First-principles data

r²SCAN run on melt-quenched amorphous InGaZnO4 (quench rate 270 K/ps), O vacancy (charge +1; the missing O was bonded to 1 In, 1 Ga and 2 Zn; nearest metals Ga at 1.9 Å, In at 2.2 Å, Zn at 2.4 Å, Zn at 2.6 Å and Ga at 3.4 Å) (remark: not checked against measurements; a learned potential made the glass; this form is never the stable one in HSE06) finished: standard deviation of the full EPR spectrum due to In, Ga and H hyperfine splittings = 91.3 mT, overall ESR hyperfine broadening from In, Ga and H nuclei (standard deviation σ, single dominant nucleus excluded) = 39.3 mT, normalized participation ratio of the spin density (~170-atom cell) = 0.039